DFT results

At the rev-vdW-DF2 level, the band of the skeletal bend at CH bonded to two C and Ir (mixed with the skeletal bend at Ir bonded to two C and 9 Ir; bend of CH bonded to two C and Ir; the highest in wavenumber of 4 such; 2 modes per cell) at the reacting site after the step RuCp2 → Ru(C5H5)* + C5H5* on Ir(111), with a quarter layer of O in fcc hollows (2×2) (1.0 nm² cell) (remark: not checked against measurements; the product may have lower forms) shows an IR intensity per cell with the field normal to the surface of 0.3 km/mol.

At the r2SCAN+rVV10 level, the band of the Si-H stretch of SiH bonded to three Si (the higher in wavenumber of 2 such; 3 modes per cell) at the reacting site after the step Si-H* + SiMe3(NMe2) → Si-SiMe3* + HNMe2 on Si(111), with one H on each top Si atom (1.2 nm² cell) (remark: not checked against measurements; the product may have lower forms) shows an IR intensity per cell with the field normal to the surface of 28 km/mol.

According to DFT (PBEsol), the band of the O-C stretch of CH3 bonded to O (one mode per cell) at the reacting site before the step OMe* → H2C=O* + H* (earlier: OMe is adsorbed alone) on bare molybdenum (110) substrate (1.1 nm² cell) (remark: not checked against measurements) has an IR intensity per cell with the field normal to the surface of 41 km/mol.

At the rev-vdW-DF2 level, the band of the O-H stretch of weakly hydrogen-bonded OH bonded to Si (the higher in wavenumber of 2 such; one mode per cell) at the reacting site after the step O-MoOCl3* + NH3 → O-MoOCl2(NH2)* + HCl (earlier: MoOCl4 binds at O-H and loses Cl as HCl) on α-cristobalite SiO2(101) with 4.9 single silanols per nm² (1.6 nm² cell) (remark: not checked against measurements; the product may have lower forms) shows an IR intensity per cell with the field normal to the surface of 2.9 km/mol.

At the r2SCAN+rVV10 level, the band of the antisymmetric N-H stretch of weakly hydrogen-bonded NH2 bonded to Si (5 modes per cell) at the reacting site after the step N-H* + MoF6 → N-MoF5* + HF on β-Si3N4(0001) with 6.0 NH2/nm² and 6.0 NH/nm² (1.5 nm² cell) (remark: not checked against measurements; other bonds also changed, which the equation doesn't show; the product may have lower forms) shows an IR intensity per cell with the field normal to the surface of 14 km/mol.

At the DFT (PBEsol) level, the band of the torsion of OH bonded to Ga (one mode per cell) at the reacting site before the step O-HfCl3* + H2O → O-HfCl2(OH)* + HCl (earlier: HfCl4 binds at O-H and loses Cl as HCl) on InGaZnO4 (amorphous, surface OH: 6.9 nm⁻²) (1.2 nm² cell) (remark: not checked against measurements; one small patch, and a learned potential made the glass; other bonds also changed, which the equation doesn't show; rough, from few k-points) shows a per-cell infrared absorption intensity summed over x and y in the surface plane of 0.7 km/mol.

According to rev-vdW-DF2, the band of the bend of CH bonded to two C and Cu (the 7th highest in wavenumber of 8 such; 2 modes per cell) at the reacting site after the step RuCp2 → Ru(C5H5)* + C5H5* on bare Cu(111) (0.9 nm² cell) (remark: not checked against measurements; the product may have lower forms) has an IR intensity per cell with the field normal to the surface of 23 km/mol.

At the rev-vdW-DF2 level, the band of the bend of OH bonded to Si (mixed with the Si-O stretch of OH bonded to Si; motion of the slab's own bonds; 7 modes per cell) at the reacting site after the step O-H* + HfCl4 → O-HfCl3* + HCl on 4H-SiC(0001) passivated with one OH group per surface silicon (1.0 nm² cell) (remark: not checked against measurements; an idealized termination; the product may have lower forms) shows an IR intensity per cell with the field normal to the surface of 180 km/mol.

At the rev-vdW-DF2 level, the band of the Ru-O stretch of O bonded to C and Ru (2 modes per cell) at the reacting site after the step W(CO)6 → W(CO)5* + CO* on bare ruthenium (0001) substrate (1.0 nm² cell) (remark: not checked against measurements; the product may have lower forms) shows an IR intensity per cell with the field normal to the surface of 0.3 km/mol.

According to DFT (PBEsol), the band of the Ge-H stretch of GeH bonded to Ge and two Si (one mode per cell) at the reacting site after the step O-H* + MoO2Cl2 → O-MoO2Cl* + HCl on Si0.5Ge0.5(100) dimer row with OH on Si and H on Ge in every dimer, alternating side to side (1.2 nm² cell) (remark: not checked against measurements; one random arrangement of the alloy; the product may have lower forms) has an IR intensity per cell with the field normal to the surface of 9.3 km/mol.

According to DFT (PBEsol), the band of the C-C stretch of CH bonded to two C and Co (mixed with the bend of CH bonded to two C and Co; the higher in wavenumber of 2 such; 2 modes per cell) at the reacting site after the step CoCp(CO)2 → Co(C5H5)(CO)* + CO* on bare Rh(111) (1.0 nm² cell) (remark: not checked against measurements; the product may have lower forms) has an IR intensity per cell with the field normal to the surface of 0.0 km/mol.

According to r2SCAN+rVV10, the band of the twist of NH2 bonded to two Hf (one mode per cell) at the reacting site after the step N-H* + MoO2Cl2 → N-MoO2Cl* + HCl on aminated monoclinic HfO2(001) with surface densities of 3.8 bridging NH2/nm² and 3.8 bridging OH/nm² (1.1 nm² cell) (remark: not checked against measurements; the product may have lower forms) has an IR intensity per cell with the field normal to the surface of 0.4 km/mol.

At the r2SCAN+rVV10 level, the band of the bend of CH bonded to two C and three W (mixed with the C-C stretch of CH bonded to two C and two W; bend of CH bonded to two C and W; the 2nd highest in wavenumber of 3 such; one mode per cell) at the reacting site after the step RuCp2 → Ru(C5H5)* + C5H5* on bare W(110) (1.1 nm² cell) (remark: not checked against measurements; the product may have lower forms) shows an IR intensity per cell with the field normal to the surface of 0.0 km/mol.

At the DFT (PBEsol) level, the band of the antisymmetric Si-C stretch of CH3 bonded to Si (mixed with the rock of CH3 bonded to Si; 2 modes per cell) at the reacting site after the step N-H* + SiMe3(NMe2) → N-SiMe3* + HNMe2 on GaN(10-10) passivated with one NH2 group on every outermost Ga and one H atom on every outermost N (1.0 nm² cell) (remark: not checked against measurements; another conformer than in r2SCAN+rVV10; the product may have lower forms) shows an IR intensity per cell with the field normal to the surface of 1.9 km/mol.

At the r2SCAN+rVV10 level, the band of the wag of NH2 bonded to Hf (mixed with the rock of NH2 bonded to Hf; one mode per cell) at the reacting site before the step N-H* + N-Hf(NH2)3* → (N)2Hf(NH2)2* + NH3 (earlier: HfCl4 binds at N-H and loses Cl as HCl, then NH3 replaces the grafted group's Cl with NH2, releasing HCl (three times)) on AlN(10-10), with one NH2 on each top Al and one H on each top N (0.9 nm² cell) (remark: not checked against measurements; less sure, as it couples to atoms that were held) shows an IR intensity per cell with the field normal to the surface of 10 km/mol.

At the r2SCAN+rVV10 level, the band of the Zr-O stretch of OH bonded to Zr (one mode per cell) at the reacting site after the step O-HfCl3* + H2O → O-HfCl2(OH)* + HCl (earlier: HfCl4 binds at O-H and loses Cl as HCl) on hydroxylated monoclinic ZrO2(-111), with 4.5 bridging OH per nm² (1.3 nm² cell) (remark: not checked against measurements; the product may have lower forms; less sure, as it couples to atoms that were held) shows an IR intensity per cell with the field normal to the surface of 8.3 km/mol.